formula, system, functional, remark, result
unsupported 5-cation-layer HfO2 (110) slab cleaved from the tetragonal P42/nmc phase, "hkl relative to a 3.6 Å × 3.6 Å × 5.2 Å cell, unpassivated, symmetry enforced", r²SCAN+rVV10, the same calculation in HSE06 missed its lab check; keeps its phase only while its symmetry is held; the k-mesh can miss a band edge, "IP (bulk VBM, average of both sides) 8.28 eV"
polar o-phase (Pca21) ZrO2 (100) film with 6 layers of metal ions and vacuum on both sides, "polar axis: c, surface substitution: O by NH, 2 per face, cell area: 26 Å²", HSE06 on r²SCAN+rVV10 geometries, this method missed its lab check; sensitive to the arrangement of H; the k-mesh can miss a band edge, "IP (bulk VBM, average of both sides) 6.58 eV"
polar o-phase (Pca21) Hf0.5Zr0.5O2 (011) film with 8 layers of metal ions and vacuum on both sides, "polar axis along c, alternating Hf and Zr planes, 2 H2O adsorbed per 37 Å² surface cell on each side", r²SCAN+rVV10, not checked against measurements; it may have no barrier to the lower form; sensitive to the arrangement of H; only metastable; the k-mesh can miss a band edge, IP of the P+ surface 4.16 eV; ionization potential of the negatively polarized surface 6.30 eV; P+ surface electron affinity 0.92 eV; electron affinity (negative polarization face) 3.06 eV; calculated band gap (counting any surface states) 3.24 eV